Relaxed structures from a DFT study of the reaction Ga(C2H5)3(g) → Ga(C2H5)2* + C2H5* (dissociative adsorption; the two halves go to the two atoms of one dimer) at whichever two nearby dimer atoms give the lowest path (bare Ge and bare Ge) on clean Ge(001)-2×1

They can include metastable forms and reference structures, such as a clean host or a free molecule. Learned potentials proposed many of the starting structures, and made any amorphous part.

A slab (C6GaGe112H47), relaxed in r2SCAN+rVV10 with the first 64 atoms held:
166
Lattice="16.001 0 0 0 16.001 0 0 0 30" pbc="T T F"
H 2 0.829 6
H 6 0.829 6
H 10.001 0.829 6
H 14.001 0.829 6
H 2 3.171 6
H 6 3.171 6
H 10.001 3.171 6
H 14.001 3.171 6
H 2 4.829 6
H 6 4.829 6
H 10.001 4.829 6
H 14.001 4.829 6
H 2 7.171 6
H 6 7.171 6
H 10.001 7.171 6
H 14.001 7.171 6
H 2 8.83 6
H 6 8.83 6
H 10.001 8.83 6
H 14.001 8.83 6
H 2 11.172 6
H 6 11.172 6
H 10.001 11.172 6
H 14.001 11.172 6
H 2 12.83 6
H 6 12.83 6
H 10.001 12.83 6
H 14.001 12.83 6
H 2 15.172 6
H 6 15.172 6
H 10.001 15.172 6
H 14.001 15.172 6
Ge 2 2 7
Ge 6 2 7
Ge 10.001 2 7
Ge 14.001 2 7
Ge 2 6 7
Ge 6 6 7
Ge 10.001 6 7
Ge 14.001 6 7
Ge 2 10.001 7
Ge 6 10.001 7
Ge 10.001 10.001 7
Ge 14.001 10.001 7
Ge 2 14.001 7
Ge 6 14.001 7
Ge 10.001 14.001 7
Ge 14.001 14.001 7
Ge 0 2 8.414
Ge 4 2 8.414
Ge 8.001 2 8.414
Ge 12.001 2 8.414
Ge 0 6 8.414
Ge 4 6 8.414
Ge 8.001 6 8.414
Ge 12.001 6 8.414
Ge 0 10.001 8.414
Ge 4 10.001 8.414
Ge 8.001 10.001 8.414
Ge 12.001 10.001 8.414
Ge 0 14.001 8.414
Ge 4 14.001 8.414
Ge 8.001 14.001 8.414
Ge 12.001 14.001 8.414
Ge 4.06 0.002 9.821
Ge 7.988 0.001 9.825
Ge 12.067 0.002 9.821
Ge 15.989 0.001 9.825
Ge 4.01 4 9.826
Ge 7.936 4 9.827
Ge 12.005 4 9.83
Ge 15.933 4 9.826
Ge 4.061 7.999 9.822
Ge 7.988 8.001 9.826
Ge 12.065 7.999 9.824
Ge 15.988 8 9.824
Ge 4.011 12 9.822
Ge 7.942 12.001 9.823
Ge 12.025 11.999 9.817
Ge 15.941 12.001 9.825
Ge 2.033 -0.001 11.147
Ge 10.038 0.007 11.139
Ge 1.964 3.999 11.147
Ge 2.031 8 11.145
Ge 10.035 8 11.145
Ge 1.97 12 11.148
Ge 9.985 12 11.13
Ge 9.961 3.999 11.161
Ge 6.026 0.005 11.323
Ge 14.033 0.003 11.328
Ge 5.967 4 11.332
Ge 13.964 4 11.334
Ge 6.027 7.997 11.326
Ge 14.032 7.998 11.329
Ge 5.969 12.001 11.321
Ge 13.974 12.002 11.332
Ge 1.995 1.999 12.538
Ge 1.997 6.001 12.534
Ge 9.992 6.008 12.547
Ge 2.005 9.998 12.536
Ge 10.007 10.009 12.523
Ge 2.007 14 12.537
Ge 10.017 13.997 12.505
Ge 9.989 1.992 12.551
Ge 5.992 1.999 12.792
Ge 13.989 1.999 12.795
Ge 5.992 6 12.793
Ge 13.994 6.001 12.796
Ge 5.986 10 12.777
Ge 14.008 9.997 12.788
Ge 5.987 14.004 12.774
Ge 14.007 14.006 12.79
Ge 3.909 1.871 14.134
Ge 11.904 1.865 14.144
Ge 0.078 2.129 14.13
Ge 8.072 2.124 14.141
Ge 0.084 5.875 14.13
Ge 8.072 5.865 14.141
Ge 3.908 6.135 14.132
Ge 11.906 6.13 14.14
Ge 3.913 9.874 14.132
Ge 11.92 9.853 14.124
Ge 0.091 10.131 14.13
Ge 8.082 10.097 14.082
Ge 0.093 13.874 14.128
Ge 8.098 13.901 14.05
Ge 3.916 14.135 14.137
Ge 11.917 14.155 14.12
Ge 0.987 0.004 14.914
Ge 8.964 -0.002 14.949
Ge 3.011 4.003 14.913
Ge 11 3.997 14.915
Ge 0.992 8.002 14.915
Ge 8.971 7.99 14.936
Ge 3.027 12.005 14.929
Ge 11.082 12.003 14.894
Ge 8.678 12.009 15.564
Ge 0.621 4.001 15.739
Ge 8.613 3.994 15.75
Ge 0.626 12.003 15.745
Ge 3.38 0 15.755
Ge 3.386 8.008 15.753
Ge 11.374 8.002 15.76
Ge 11.376 15.996 15.774
H 6.052 13.921 16.257
H 5.82 10.605 16.489
H 8.074 15.283 17.106
H 7.895 9.258 17.239
H 6.541 0.159 17.269
C 6.343 13.968 17.315
C 6.203 10.604 17.52
H 6.374 8.412 17.556
C 7.085 15.268 17.6
C 6.954 9.307 17.807
Ga 7.292 12.262 17.784
H 5.395 13.964 17.869
H 10.423 12.924 18.003
H 5.314 10.67 18.16
H 7.302 15.389 18.664
H 9.596 14.249 18.803
H 7.235 9.231 18.86
C 9.898 13.206 18.923
C 8.702 12.292 19.188
H 9.046 11.266 19.355
H 10.636 13.175 19.731
H 8.207 12.597 20.118

A slab (C6GaGe112H47), relaxed in r2SCAN+rVV10 with the first 64 atoms held:
166
Lattice="16.001 0 0 0 16.001 0 0 0 30" pbc="T T F"
H 2 0.829 6
H 6 0.829 6
H 10.001 0.829 6
H 14.001 0.829 6
H 2 3.171 6
H 6 3.171 6
H 10.001 3.171 6
H 14.001 3.171 6
H 2 4.829 6
H 6 4.829 6
H 10.001 4.829 6
H 14.001 4.829 6
H 2 7.171 6
H 6 7.171 6
H 10.001 7.171 6
H 14.001 7.171 6
H 2 8.83 6
H 6 8.83 6
H 10.001 8.83 6
H 14.001 8.83 6
H 2 11.172 6
H 6 11.172 6
H 10.001 11.172 6
H 14.001 11.172 6
H 2 12.83 6
H 6 12.83 6
H 10.001 12.83 6
H 14.001 12.83 6
H 2 15.172 6
H 6 15.172 6
H 10.001 15.172 6
H 14.001 15.172 6
Ge 2 2 7
Ge 6 2 7
Ge 10.001 2 7
Ge 14.001 2 7
Ge 2 6 7
Ge 6 6 7
Ge 10.001 6 7
Ge 14.001 6 7
Ge 2 10.001 7
Ge 6 10.001 7
Ge 10.001 10.001 7
Ge 14.001 10.001 7
Ge 2 14.001 7
Ge 6 14.001 7
Ge 10.001 14.001 7
Ge 14.001 14.001 7
Ge 0 2 8.414
Ge 4 2 8.414
Ge 8.001 2 8.414
Ge 12.001 2 8.414
Ge 0 6 8.414
Ge 4 6 8.414
Ge 8.001 6 8.414
Ge 12.001 6 8.414
Ge 0 10.001 8.414
Ge 4 10.001 8.414
Ge 8.001 10.001 8.414
Ge 12.001 10.001 8.414
Ge 0 14.001 8.414
Ge 4 14.001 8.414
Ge 8.001 14.001 8.414
Ge 12.001 14.001 8.414
Ge 4.063 0.001 9.829
Ge 7.99 0.001 9.826
Ge 12.07 0.001 9.825
Ge 15.997 0.002 9.832
Ge 4.012 3.998 9.822
Ge 7.944 3.997 9.819
Ge 12.017 3.997 9.822
Ge 15.932 3.996 9.82
Ge 4.056 8.002 9.821
Ge 7.99 8.003 9.82
Ge 12.059 8.002 9.824
Ge 15.969 8.008 9.814
Ge 4.014 11.999 9.826
Ge 7.942 12 9.825
Ge 12.015 12 9.826
Ge 15.939 11.999 9.828
Ge 10.038 -0.001 11.144
Ge 1.96 3.986 11.133
Ge 9.976 3.993 11.14
Ge 2.008 8.017 11.12
Ge 10.03 8 11.146
Ge 9.972 11.995 11.15
Ge 2.039 0.013 11.167
Ge 1.97 12.002 11.154
Ge 6.032 0.002 11.332
Ge 14.038 0.003 11.335
Ge 5.976 3.988 11.315
Ge 13.969 3.999 11.332
Ge 6.03 8.003 11.316
Ge 14.024 8.001 11.333
Ge 5.973 12.005 11.328
Ge 13.971 12 11.337
Ge 10.009 1.997 12.537
Ge 1.961 6.013 12.465
Ge 9.998 5.992 12.52
Ge 2.007 9.993 12.542
Ge 9.997 9.996 12.543
Ge 2.003 14 12.544
Ge 10.008 14 12.531
Ge 2.028 2.014 12.568
Ge 6.007 2.001 12.797
Ge 14.016 2.004 12.8
Ge 6.013 5.994 12.752
Ge 13.989 6.001 12.794
Ge 6.019 10 12.781
Ge 13.991 9.998 12.8
Ge 6.007 14.002 12.793
Ge 14.007 14.003 12.797
Ge 3.873 6.082 13.965
Ge 11.922 1.873 14.133
Ge 0.102 2.146 14.148
Ge 8.093 2.134 14.13
Ge 0.089 5.84 14.111
Ge 8.092 5.864 14.093
Ge 11.896 6.135 14.133
Ge 3.94 9.904 14.122
Ge 11.903 9.86 14.146
Ge 0.087 10.139 14.135
Ge 8.092 10.13 14.131
Ge 0.093 13.878 14.14
Ge 8.096 13.875 14.124
Ge 3.923 14.135 14.135
Ge 11.918 14.131 14.13
Ge 3.932 1.881 14.156
Ge 1.002 0.011 14.915
Ge 8.993 0.004 14.915
Ge 11.007 4 14.916
Ge 0.931 7.985 14.906
Ge 3.018 12.015 14.943
Ge 11.012 12.001 14.911
Ge 3.097 4.023 15.045
Ge 8.939 7.989 14.953
Ge 3.355 7.942 15.533
Ge 3.385 0 15.748
Ge 11.382 0.001 15.743
Ge 8.611 4.014 15.736
Ge 8.624 12.007 15.739
Ge 0.626 4.012 15.78
Ge 11.36 7.992 15.776
Ge 0.622 12.003 15.757
H 6.597 7.703 16.145
H 5.132 4.832 16.39
H 3.402 4.97 16.961
C 4.477 5.027 17.247
C 6.452 7.779 17.231
H 5.951 9.896 17.184
Ga 4.627 7.037 17.623
H 7.64 9.6 17.574
H 7.183 7.106 17.698
C 6.624 9.216 17.716
H 4.648 3.047 18.176
H 2.339 9.167 18.283
C 4.783 4.105 18.417
H 5.821 4.232 18.732
H 6.395 9.307 18.78
H 3.845 9.809 18.919
C 3.054 9.078 19.106
C 3.607 7.658 19.21
H 4.147 4.333 19.275
H 2.796 6.947 19.397
H 2.535 9.387 20.019
H 4.284 7.58 20.069

A slab (C6GaGe112H47), relaxed in r2SCAN+rVV10 with the first 64 atoms held:
166
Lattice="16.001 0 0 0 16.001 0 0 0 30" pbc="T T F"
H 2 0.829 6
H 6 0.829 6
H 10.001 0.829 6
H 14.001 0.829 6
H 2 3.171 6
H 6 3.171 6
H 10.001 3.171 6
H 14.001 3.171 6
H 2 4.829 6
H 6 4.829 6
H 10.001 4.829 6
H 14.001 4.829 6
H 2 7.171 6
H 6 7.171 6
H 10.001 7.171 6
H 14.001 7.171 6
H 2 8.83 6
H 6 8.83 6
H 10.001 8.83 6
H 14.001 8.83 6
H 2 11.172 6
H 6 11.172 6
H 10.001 11.172 6
H 14.001 11.172 6
H 2 12.83 6
H 6 12.83 6
H 10.001 12.83 6
H 14.001 12.83 6
H 2 15.172 6
H 6 15.172 6
H 10.001 15.172 6
H 14.001 15.172 6
Ge 2 2 7
Ge 6 2 7
Ge 10.001 2 7
Ge 14.001 2 7
Ge 2 6 7
Ge 6 6 7
Ge 10.001 6 7
Ge 14.001 6 7
Ge 2 10.001 7
Ge 6 10.001 7
Ge 10.001 10.001 7
Ge 14.001 10.001 7
Ge 2 14.001 7
Ge 6 14.001 7
Ge 10.001 14.001 7
Ge 14.001 14.001 7
Ge 0 2 8.414
Ge 4 2 8.414
Ge 8.001 2 8.414
Ge 12.001 2 8.414
Ge 0 6 8.414
Ge 4 6 8.414
Ge 8.001 6 8.414
Ge 12.001 6 8.414
Ge 0 10.001 8.414
Ge 4 10.001 8.414
Ge 8.001 10.001 8.414
Ge 12.001 10.001 8.414
Ge 0 14.001 8.414
Ge 4 14.001 8.414
Ge 8.001 14.001 8.414
Ge 12.001 14.001 8.414
Ge 4.067 0.001 9.822
Ge 8.008 -0.001 9.834
Ge 12.062 -0.001 9.833
Ge 4.017 4 9.827
Ge 7.949 4.004 9.833
Ge 12.015 4.002 9.831
Ge 15.938 4.001 9.827
Ge 4.055 7.997 9.818
Ge 7.973 7.989 9.81
Ge 12.057 7.998 9.821
Ge 15.983 7.997 9.821
Ge 4.01 12.003 9.821
Ge 7.937 12.009 9.808
Ge 12.02 12.003 9.819
Ge 15.938 12.006 9.82
Ge 15.979 15.998 9.835
Ge 2.035 0.005 11.141
Ge 1.972 4.002 11.147
Ge 2.026 8 11.14
Ge 10.011 7.989 11.121
Ge 1.967 12.006 11.14
Ge 9.964 12.03 11.115
Ge 9.977 4.007 11.172
Ge 10.047 15.979 11.183
Ge 6.04 0.004 11.321
Ge 5.978 3.997 11.334
Ge 13.971 3.996 11.341
Ge 6.023 7.989 11.315
Ge 14.028 8.004 11.324
Ge 5.974 12.006 11.31
Ge 13.98 12.012 11.327
Ge 14.021 15.978 11.357
Ge 9.978 10.009 12.427
Ge 2.006 2.002 12.536
Ge 2.005 6.004 12.533
Ge 1.993 10.002 12.522
Ge 2.011 14.007 12.531
Ge 10.014 1.999 12.554
Ge 10.03 6.025 12.564
Ge 10.078 13.974 12.571
Ge 6.011 1.996 12.796
Ge 14.009 1.992 12.801
Ge 5.999 5.999 12.795
Ge 14.02 6.007 12.796
Ge 5.976 9.998 12.751
Ge 13.995 10.005 12.767
Ge 6.013 14.003 12.773
Ge 13.973 13.98 12.845
Ge 11.839 10.027 13.955
Ge 8.085 10.068 14.031
Ge 3.921 1.876 14.13
Ge 0.097 2.126 14.135
Ge 8.097 2.124 14.146
Ge 8.089 5.846 14.139
Ge 0.103 5.876 14.132
Ge 3.912 6.14 14.133
Ge 3.907 9.873 14.107
Ge 0.085 10.139 14.111
Ge 0.098 13.867 14.126
Ge 8.115 13.938 14.088
Ge 3.932 14.142 14.117
Ge 11.93 1.844 14.153
Ge 11.951 6.107 14.172
Ge 11.896 13.969 14.239
Ge 9.049 0.018 14.936
Ge 3.017 4.006 14.917
Ge 0.98 8.016 14.927
Ge 8.966 7.98 14.896
Ge 3.035 12.012 14.889
Ge 0.996 15.993 14.918
Ge 11.022 3.971 14.956
Ge 8.864 11.974 15.388
Ge 11.355 8.134 15.523
Ge 11.369 11.873 15.538
Ge 3.391 0.002 15.739
Ge 0.628 4.003 15.746
Ge 3.386 8.019 15.746
Ge 0.661 12.001 15.732
Ge 8.623 3.99 15.757
Ge 11.415 15.951 15.751
H 14.352 10.35 16.364
H 6.015 11.145 16.368
H 6.055 12.908 16.369
H 14.225 7.842 16.658
C 6.369 12.019 16.923
C 7.879 11.985 17.107
C 13.999 9.91 17.3
Ga 12.026 10.075 17.287
C 14.551 8.501 17.469
H 15.652 8.5 17.475
H 8.194 11.099 17.663
H 8.232 12.859 17.662
H 5.851 12.031 17.886
H 14.361 10.57 18.097
H 14.232 8.037 18.405
H 9.777 9.697 18.424
C 10.756 10.001 18.802
H 10.395 12.149 18.861
H 11.095 9.201 19.468
C 10.679 11.337 19.536
H 11.642 11.61 19.975
H 9.946 11.316 20.348

A slab (C6GaGe112H47), relaxed in r2SCAN+rVV10 with the first 64 atoms held:
166
Lattice="16.001 0 0 0 16.001 0 0 0 30" pbc="T T F"
H 2 0.829 6
H 6 0.829 6
H 10.001 0.829 6
H 14.001 0.829 6
H 2 3.171 6
H 6 3.171 6
H 10.001 3.171 6
H 14.001 3.171 6
H 2 4.829 6
H 6 4.829 6
H 10.001 4.829 6
H 14.001 4.829 6
H 2 7.171 6
H 6 7.171 6
H 10.001 7.171 6
H 14.001 7.171 6
H 2 8.83 6
H 6 8.83 6
H 10.001 8.83 6
H 14.001 8.83 6
H 2 11.172 6
H 6 11.172 6
H 10.001 11.172 6
H 14.001 11.172 6
H 2 12.83 6
H 6 12.83 6
H 10.001 12.83 6
H 14.001 12.83 6
H 2 15.172 6
H 6 15.172 6
H 10.001 15.172 6
H 14.001 15.172 6
Ge 2 2 7
Ge 6 2 7
Ge 10.001 2 7
Ge 14.001 2 7
Ge 2 6 7
Ge 6 6 7
Ge 10.001 6 7
Ge 14.001 6 7
Ge 2 10.001 7
Ge 6 10.001 7
Ge 10.001 10.001 7
Ge 14.001 10.001 7
Ge 2 14.001 7
Ge 6 14.001 7
Ge 10.001 14.001 7
Ge 14.001 14.001 7
Ge 0 2 8.414
Ge 4 2 8.414
Ge 8.001 2 8.414
Ge 12.001 2 8.414
Ge 0 6 8.414
Ge 4 6 8.414
Ge 8.001 6 8.414
Ge 12.001 6 8.414
Ge 0 10.001 8.414
Ge 4 10.001 8.414
Ge 8.001 10.001 8.414
Ge 12.001 10.001 8.414
Ge 0 14.001 8.414
Ge 4 14.001 8.414
Ge 8.001 14.001 8.414
Ge 12.001 14.001 8.414
Ge 4.06 0.002 9.822
Ge 7.991 0.004 9.82
Ge 12.059 0 9.828
Ge 15.978 0.001 9.826
Ge 4.015 4 9.826
Ge 7.94 4 9.825
Ge 12.014 3.999 9.826
Ge 15.938 4.001 9.824
Ge 4.061 8 9.82
Ge 7.991 7.997 9.818
Ge 12.066 7.999 9.823
Ge 15.983 8.001 9.826
Ge 4.01 12.001 9.824
Ge 7.951 12 9.821
Ge 12.019 12 9.825
Ge 15.931 12.001 9.825
Ge 2.026 0.006 11.138
Ge 1.969 4.003 11.145
Ge 2.03 8.002 11.141
Ge 10.032 7.998 11.138
Ge 1.962 12.003 11.143
Ge 10.025 15.994 11.15
Ge 9.97 3.995 11.15
Ge 9.976 12.003 11.15
Ge 6.033 0.01 11.317
Ge 5.974 4 11.331
Ge 13.972 3.999 11.332
Ge 6.033 7.991 11.313
Ge 14.03 8.009 11.338
Ge 5.979 12.002 11.313
Ge 13.971 12.001 11.342
Ge 14.025 15.991 11.34
Ge 2.001 2.002 12.533
Ge 10.006 1.995 12.541
Ge 2.007 6.005 12.534
Ge 10.011 6 12.53
Ge 1.999 10 12.532
Ge 10.069 9.991 12.511
Ge 1.991 14.009 12.526
Ge 10.036 14.003 12.53
Ge 6.005 2 12.794
Ge 14.002 1.997 12.792
Ge 6.006 6.002 12.79
Ge 14.008 6.002 12.79
Ge 5.998 9.995 12.757
Ge 13.987 10.002 12.811
Ge 5.989 14.007 12.764
Ge 13.977 13.998 12.816
Ge 8.112 10.068 14.042
Ge 3.916 1.868 14.127
Ge 11.92 1.868 14.14
Ge 0.089 2.127 14.129
Ge 8.091 2.148 14.139
Ge 0.095 5.875 14.129
Ge 8.097 5.869 14.123
Ge 3.922 6.131 14.13
Ge 11.923 6.131 14.129
Ge 3.925 9.862 14.108
Ge 11.89 9.921 14.139
Ge 0.089 10.135 14.135
Ge 0.084 13.867 14.132
Ge 8.087 13.968 14.075
Ge 3.911 14.14 14.101
Ge 11.876 14.069 14.141
Ge 9.034 0.046 14.941
Ge 3.019 3.999 14.914
Ge 11.021 4.002 14.919
Ge 0.994 8.006 14.921
Ge 9.033 7.978 14.913
Ge 3.046 12.001 14.881
Ge 0.987 15.997 14.915
Ge 11.291 11.992 15.334
Ge 8.793 12.037 15.42
Ge 0.63 4 15.739
Ge 8.627 4.016 15.746
Ge 3.394 8.007 15.739
Ge 11.416 8.012 15.728
Ge 0.681 12.002 15.738
Ge 3.385 15.994 15.736
Ge 11.415 15.98 15.735
H 5.767 13.407 16.507
H 5.119 10.953 16.831
H 13.848 11.111 16.83
H 13.845 12.873 16.823
H 7.539 7.83 17.241
Ga 7.591 11.004 17.249
C 11.9 11.99 17.216
C 13.417 11.993 17.312
C 5.447 13.005 17.473
C 5.713 11.504 17.572
H 4.385 13.246 17.588
H 11.469 11.106 17.694
H 11.465 12.872 17.694
H 9.504 9.37 17.759
C 7.705 8.247 18.242
C 8.518 9.543 18.196
H 5.985 13.564 18.243
H 13.759 11.998 18.35
H 5.413 11.11 18.547
H 6.714 8.399 18.676
H 8.209 7.474 18.829
H 8.695 9.911 19.214

A slab (C6GaGe112H47), relaxed in r2SCAN+rVV10 with the first 64 atoms held:
166
Lattice="16.001 0 0 0 16.001 0 0 0 30" pbc="T T F"
H 2 0.829 6
H 6 0.829 6
H 10.001 0.829 6
H 14.001 0.829 6
H 2 3.171 6
H 6 3.171 6
H 10.001 3.171 6
H 14.001 3.171 6
H 2 4.829 6
H 6 4.829 6
H 10.001 4.829 6
H 14.001 4.829 6
H 2 7.171 6
H 6 7.171 6
H 10.001 7.171 6
H 14.001 7.171 6
H 2 8.83 6
H 6 8.83 6
H 10.001 8.83 6
H 14.001 8.83 6
H 2 11.172 6
H 6 11.172 6
H 10.001 11.172 6
H 14.001 11.172 6
H 2 12.83 6
H 6 12.83 6
H 10.001 12.83 6
H 14.001 12.83 6
H 2 15.172 6
H 6 15.172 6
H 10.001 15.172 6
H 14.001 15.172 6
Ge 2 2 7
Ge 6 2 7
Ge 10.001 2 7
Ge 14.001 2 7
Ge 2 6 7
Ge 6 6 7
Ge 10.001 6 7
Ge 14.001 6 7
Ge 2 10.001 7
Ge 6 10.001 7
Ge 10.001 10.001 7
Ge 14.001 10.001 7
Ge 2 14.001 7
Ge 6 14.001 7
Ge 10.001 14.001 7
Ge 14.001 14.001 7
Ge 0 2 8.414
Ge 4 2 8.414
Ge 8.001 2 8.414
Ge 12.001 2 8.414
Ge 0 6 8.414
Ge 4 6 8.414
Ge 8.001 6 8.414
Ge 12.001 6 8.414
Ge 0 10.001 8.414
Ge 4 10.001 8.414
Ge 8.001 10.001 8.414
Ge 12.001 10.001 8.414
Ge 0 14.001 8.414
Ge 4 14.001 8.414
Ge 8.001 14.001 8.414
Ge 12.001 14.001 8.414
Ge 4.06 0.001 9.821
Ge 7.991 0.004 9.82
Ge 12.06 0 9.828
Ge 15.978 0.001 9.824
Ge 4.016 4 9.827
Ge 7.941 4 9.825
Ge 12.013 4 9.827
Ge 15.938 4 9.824
Ge 4.061 7.999 9.82
Ge 7.991 7.997 9.818
Ge 12.066 7.999 9.824
Ge 15.983 8.001 9.826
Ge 4.011 12.001 9.824
Ge 7.952 12 9.821
Ge 12.018 12 9.826
Ge 15.931 12 9.825
Ge 2.025 0.007 11.136
Ge 1.969 4.002 11.145
Ge 2.03 8.002 11.141
Ge 10.03 7.999 11.14
Ge 1.962 12.003 11.142
Ge 10.026 15.994 11.149
Ge 9.969 3.998 11.153
Ge 9.976 12 11.151
Ge 6.033 0.009 11.316
Ge 5.975 4 11.332
Ge 13.972 3.999 11.332
Ge 6.034 7.99 11.315
Ge 14.031 8.009 11.338
Ge 5.98 12 11.313
Ge 13.971 12 11.341
Ge 14.026 15.99 11.339
Ge 2.002 2.002 12.534
Ge 10.008 1.995 12.54
Ge 2.005 6.004 12.532
Ge 10.008 6.003 12.535
Ge 2.001 10.001 12.533
Ge 10.067 9.989 12.516
Ge 1.989 14.011 12.521
Ge 10.035 14.002 12.528
Ge 6.006 1.999 12.793
Ge 14.004 1.996 12.791
Ge 6.008 6.002 12.793
Ge 14.007 6.001 12.79
Ge 6.002 9.994 12.76
Ge 13.988 10.002 12.812
Ge 5.99 14.006 12.762
Ge 13.978 13.997 12.815
Ge 3.918 1.865 14.128
Ge 11.922 1.867 14.138
Ge 0.09 2.125 14.13
Ge 8.093 2.145 14.136
Ge 0.094 5.873 14.129
Ge 8.096 5.873 14.133
Ge 3.919 6.127 14.125
Ge 11.923 6.132 14.129
Ge 3.928 9.859 14.109
Ge 11.892 9.921 14.14
Ge 0.091 10.133 14.135
Ge 8.113 10.066 14.05
Ge 0.085 13.864 14.131
Ge 8.087 13.966 14.076
Ge 3.909 14.138 14.092
Ge 11.877 14.069 14.138
Ge 9.035 0.044 14.936
Ge 3.019 3.996 14.913
Ge 11.024 4.001 14.916
Ge 0.994 8.003 14.919
Ge 9.032 7.981 14.931
Ge 3.05 11.998 14.877
Ge 0.988 15.994 14.915
Ge 11.292 11.994 15.332
Ge 8.796 12.037 15.421
Ge 0.63 3.999 15.74
Ge 8.631 4.009 15.745
Ge 3.393 8.002 15.737
Ge 11.42 8.013 15.729
Ge 0.687 12 15.737
Ge 3.387 15.986 15.732
Ge 11.416 15.979 15.731
H 5.712 13.313 16.493
H 13.851 11.1 16.789
H 13.861 12.862 16.799
H 5.166 10.834 16.859
C 11.916 11.99 17.209
Ga 7.632 10.998 17.271
C 13.434 11.981 17.286
C 5.401 12.911 17.461
C 5.736 11.426 17.587
H 4.327 13.104 17.56
H 11.483 11.109 17.691
H 11.494 12.876 17.692
H 9.592 9.422 17.84
H 5.901 13.508 18.228
H 13.791 11.973 18.319
C 8.678 9.725 18.357
H 8.085 8.821 18.52
H 5.458 11.037 18.571
H 9.613 11.295 19.564
C 9.012 10.392 19.698
H 8.111 10.678 20.246
H 9.582 9.721 20.346
